Relaxed structures from a DFT study of interstitial O in Y2O3 (Ia-3)

They can include metastable forms, forms that only their symmetry keeps from distorting, and reference structures, such as a clean host or a free molecule. Many lattices were held, and may come from another functional. Learned potentials proposed many of the starting structures, and made any amorphous part.

A supercell with the defect (49 O and 32 Y atoms, charge +1, net moment 1 μB), relaxed in r2SCAN:
81
Lattice="0 10.6089 0 0 0 -10.6089 -10.6089 0 0" pbc="T T T"
Y -10.598 0.019 -10.595
Y -2.654 2.315 -10.607
Y -7.952 8.315 -10.596
O -6.595 1.527 -10.069
O -9.119 6.694 -9.571
O -1.511 9.242 -9.57
O -3.818 3.932 -9.55
O -7.695 1.415 -9.287
O -1.053 1.499 -9.228
O -9.633 3.88 -9.237
O -4.274 6.816 -9.236
O -6.37 9.187 -9.164
O -3.956 1.049 -9.088
O -6.7 4.225 -9.12
O -1.396 6.354 -9.112
O -9.259 9.53 -9.081
Y -5.266 2.699 -8.259
Y -0.029 7.943 -8.291
Y -8.314 5.311 -7.956
Y -2.987 5.308 -7.953
Y -2.296 0.001 -7.938
Y -7.731 10.38 -7.712
Y -10.607 2.655 -7.616
Y -5.282 7.931 -7.585
O -6.386 1.418 -6.773
O -1.38 4.26 -6.801
O -6.678 6.326 -6.798
O -3.912 9.552 -6.801
O -9.266 1.019 -6.742
O -4.266 3.793 -6.683
O -9.565 6.803 -6.681
O -1.036 9.122 -6.67
O -9.114 3.919 -6.357
O -1.5 1.383 -6.34
O -3.799 6.666 -6.343
O -6.739 9.15 -6.227
Y -0.025 0.012 -5.259
Y -7.961 2.306 -5.307
Y -2.642 2.997 -5.297
Y -5.304 5.291 -5.296
Y -0.004 5.301 -5.305
Y -7.966 7.568 -5.269
Y -2.637 8.288 -5.301
Y -5.26 10.604 -5.296
O -3.795 1.38 -4.252
O -6.797 3.916 -4.276
O -1.485 6.679 -4.26
O -9.098 9.239 -4.256
O -9.55 1.505 -3.906
O -1.048 3.808 -3.934
O -6.336 6.775 -3.923
O -4.246 9.114 -3.933
O -6.665 1.045 -3.84
O -3.932 4.249 -3.808
O -9.237 6.35 -3.811
O -1.371 9.552 -3.795
Y -5.305 2.643 -2.976
Y -10.598 7.962 -2.985
Y -2.971 0.003 -2.668
Y -7.602 5.323 -2.678
Y -2.317 5.307 -2.663
Y -8.27 0.014 -2.643
Y -0.025 2.66 -2.319
Y -5.296 7.933 -2.334
O -1.37 1.046 -1.488
O -9.282 4.327 -1.539
O -3.935 6.335 -1.495
O -6.633 9.568 -1.463
O -4.258 1.448 -1.355
O -6.356 3.866 -1.413
O -1.055 6.814 -1.385
O -9.538 9.142 -1.367
O -3.749 9.18 -1.093
O -9.105 1.427 -1.05
O -1.52 3.934 -1.048
O -6.804 6.698 -1.041
Y -8.065 3.184 -0.093
Y -5.308 5.312 -0.005
Y -0.04 5.341 -0.004
Y -2.637 7.592 -0.003
Y -5.129 10.437 0

A supercell with the defect (49 O and 32 Y atoms, charge +1, net moment 1 μB), relaxed in HSE06:
81
Lattice="0 10.6089 0 0 0 -10.6089 -10.6089 0 0" pbc="T T T"
Y -10.602 0.019 -10.597
Y -2.653 2.312 -10.608
Y -7.952 8.319 -10.594
O -6.636 1.512 -10.082
O -9.12 6.692 -9.569
O -1.508 9.241 -9.566
O -3.813 3.933 -9.543
O -7.693 1.398 -9.315
O -1.055 1.498 -9.228
O -9.626 3.883 -9.238
O -4.27 6.813 -9.233
O -6.367 9.197 -9.162
O -3.961 1.052 -9.093
O -6.696 4.205 -9.12
O -1.394 6.357 -9.114
O -9.254 9.533 -9.078
Y -0.024 7.947 -8.293
Y -5.244 2.707 -8.243
Y -8.314 5.309 -7.955
Y -2.983 5.314 -7.951
Y -2.296 0 -7.938
Y -7.727 10.378 -7.703
Y 0 2.655 -7.612
Y -5.279 7.932 -7.582
O -6.384 1.413 -6.779
O -1.379 4.258 -6.797
O -6.677 6.327 -6.796
O -3.913 9.552 -6.795
O -9.261 1.019 -6.738
O -4.257 3.799 -6.677
O -9.562 6.798 -6.682
O -1.041 9.124 -6.671
O -9.118 3.917 -6.358
O -1.498 1.384 -6.342
O -3.801 6.668 -6.345
O -6.74 9.146 -6.23
Y -0.024 0.011 -5.262
Y -7.96 2.303 -5.308
Y -2.638 2.999 -5.292
Y -5.302 5.295 -5.293
Y -0.004 5.301 -5.303
Y -7.967 7.564 -5.269
Y -2.637 8.292 -5.299
Y -5.263 10.604 -5.294
O -3.8 1.379 -4.252
O -6.791 3.917 -4.274
O -1.481 6.681 -4.257
O -9.103 9.238 -4.256
O -9.553 1.502 -3.912
O -1.051 3.813 -3.933
O -6.34 6.773 -3.921
O -4.246 9.115 -3.93
O -6.669 1.048 -3.838
O -3.93 4.248 -3.808
O -9.235 6.352 -3.813
O -1.372 9.553 -3.798
Y -5.306 2.644 -2.981
Y -10.598 7.963 -2.988
Y -2.974 0.001 -2.67
Y -7.598 5.325 -2.679
Y -2.313 5.307 -2.66
Y -8.279 0.017 -2.644
Y -0.026 2.655 -2.32
Y -5.298 7.932 -2.328
O -1.374 1.047 -1.486
O -9.281 4.326 -1.539
O -3.934 6.338 -1.49
O -6.635 9.564 -1.458
O -4.256 1.443 -1.358
O -6.36 3.869 -1.413
O -1.055 6.813 -1.383
O -9.539 9.144 -1.365
O -9.116 1.433 -1.057
O -3.75 9.18 -1.088
O -1.518 3.933 -1.049
O -6.799 6.696 -1.037
Y -8.079 3.194 -0.105
Y -5.306 5.31 -0.003
Y -0.042 5.344 -0.001
Y -2.635 7.59 -0.002
Y -5.122 10.434 -0.007

A supercell with the defect (49 O and 32 Y atoms, charge +1, net moment 1 μB), relaxed in PBEsol:
81
Lattice="0 10.6089 0 0 0 -10.6089 -10.6089 0 0" pbc="T T T"
Y -10.599 0.018 -10.592
Y -2.654 2.308 -10.606
Y -7.951 8.318 -10.595
O -6.549 1.556 -10.113
O -9.127 6.695 -9.566
O -1.503 9.239 -9.565
O -3.824 3.929 -9.549
O -7.635 1.422 -9.287
O -1.057 1.493 -9.224
O -9.626 3.881 -9.231
O -4.268 6.809 -9.232
O -6.37 9.188 -9.169
O -3.951 1.049 -9.093
O -6.698 4.237 -9.123
O -1.397 6.353 -9.118
O -9.256 9.522 -9.085
Y -5.273 2.702 -8.272
Y -0.029 7.941 -8.295
Y -8.322 5.31 -7.953
Y -2.996 5.308 -7.954
Y -2.294 -0.001 -7.936
Y -7.727 10.396 -7.728
Y -0.001 2.657 -7.607
Y -5.286 7.932 -7.582
O -6.386 1.423 -6.759
O -1.386 4.257 -6.793
O -6.684 6.333 -6.789
O -3.914 9.55 -6.792
O -9.263 1.023 -6.736
O -4.268 3.799 -6.689
O -9.567 6.794 -6.681
O -1.044 9.127 -6.672
O -9.125 3.917 -6.354
O -1.494 1.384 -6.34
O -3.81 6.668 -6.346
O -6.745 9.156 -6.241
Y -0.026 0.009 -5.261
Y -7.965 2.302 -5.301
Y -2.646 3.002 -5.299
Y -5.308 5.291 -5.298
Y -0.007 5.301 -5.302
Y -7.968 7.566 -5.272
Y -2.64 8.292 -5.3
Y -5.265 10.602 -5.293
O -3.806 1.38 -4.252
O -6.792 3.915 -4.271
O -1.482 6.681 -4.255
O -9.11 9.236 -4.251
O -9.551 1.495 -3.903
O -1.054 3.812 -3.931
O -6.342 6.772 -3.923
O -4.247 9.12 -3.933
O -6.671 1.048 -3.84
O -3.931 4.247 -3.816
O -9.237 6.352 -3.815
O -1.376 9.548 -3.804
Y -5.306 2.646 -2.981
Y -10.601 7.96 -2.99
Y -2.976 0.005 -2.67
Y -7.598 5.321 -2.675
Y -2.312 5.305 -2.66
Y -8.28 0.01 -2.642
Y -0.027 2.659 -2.312
Y -5.295 7.93 -2.328
O -1.372 1.047 -1.48
O -9.277 4.316 -1.53
O -3.931 6.34 -1.489
O -6.637 9.557 -1.463
O -4.249 1.443 -1.361
O -6.354 3.878 -1.417
O -1.057 6.805 -1.385
O -9.537 9.143 -1.365
O -9.118 1.424 -1.056
O -3.753 9.18 -1.099
O -1.513 3.93 -1.049
O -6.795 6.701 -1.043
Y -8.057 3.172 -0.084
Y -5.308 5.313 -0.005
Y -0.037 5.336 -0.002
Y -2.636 7.588 -0.003
Y -5.132 10.439 -0.005

A supercell with the defect (49 O and 32 Y atoms, charge +1, net moment 1 μB), relaxed in RPBE:
81
Lattice="0 10.6089 0 0 0 -10.6089 -10.6089 0 0" pbc="T T T"
Y -10.595 0.02 -10.592
Y -2.654 2.315 -10.605
Y -7.95 8.312 -10.594
Y -5.129 10.436 -10.603
O -6.587 1.53 -10.085
O -3.813 3.933 -9.555
O -9.114 6.69 -9.575
O -1.515 9.246 -9.574
O -7.724 1.409 -9.299
O -1.047 1.506 -9.23
O -9.637 3.875 -9.238
O -4.275 6.823 -9.238
O -6.365 9.174 -9.166
O -3.955 1.044 -9.078
O -6.697 4.242 -9.115
O -1.394 6.348 -9.106
O -9.262 9.524 -9.072
Y -5.277 2.697 -8.267
Y -0.032 7.94 -8.288
Y -8.314 5.312 -7.955
Y -2.99 5.305 -7.954
Y -2.295 0.001 -7.936
Y -7.728 10.386 -7.718
Y -10.604 2.656 -7.615
Y -5.282 7.93 -7.585
O -6.381 1.428 -6.762
O -1.378 4.264 -6.808
O -6.678 6.324 -6.803
O -3.914 9.556 -6.807
O -9.268 1.014 -6.746
O -4.274 3.784 -6.682
O -9.571 6.808 -6.678
O -1.034 9.116 -6.666
O -9.108 3.921 -6.35
O -1.505 1.38 -6.334
O -3.794 6.662 -6.339
O -6.744 9.155 -6.222
Y -0.027 0.012 -5.258
Y -7.959 2.306 -5.305
Y -2.644 2.997 -5.3
Y -5.305 5.29 -5.298
Y -0.004 5.301 -5.304
Y -7.967 7.569 -5.27
Y -2.638 8.287 -5.3
Y -5.258 10.607 -5.296
O -3.789 1.378 -4.256
O -6.802 3.919 -4.279
O -1.491 6.676 -4.263
O -9.094 9.242 -4.259
O -9.553 1.511 -3.908
O -1.046 3.802 -3.938
O -6.333 6.783 -3.926
O -4.251 9.108 -3.937
O -6.662 1.041 -3.829
O -3.934 4.254 -3.803
O -9.239 6.346 -3.805
O -1.37 9.554 -3.788
Y -5.303 2.644 -2.972
Y -10.597 7.962 -2.983
Y -2.971 0.005 -2.667
Y -7.6 5.323 -2.678
Y -2.318 5.308 -2.663
Y -8.268 0.01 -2.644
Y -0.029 2.661 -2.32
Y -5.294 7.933 -2.334
O -1.367 1.04 -1.491
O -9.283 4.327 -1.547
O -3.935 6.335 -1.502
O -6.631 9.567 -1.471
O -4.258 1.455 -1.352
O -6.345 3.866 -1.413
O -1.05 6.822 -1.382
O -9.54 9.133 -1.362
O -9.106 1.425 -1.062
O -3.742 9.185 -1.091
O -1.527 3.937 -1.044
O -6.808 6.697 -1.036
Y -8.059 3.181 -0.092
Y -5.307 5.315 -0.004
Y -0.039 5.339 -0.004
Y -2.635 7.594 -0.002
